GGA-PBEsol predicts that W2RuNi2Si4 (11-20) [P3m1, no. 156] (film thickness 5.9 Å) has an E_surf of 2.08 J/m2.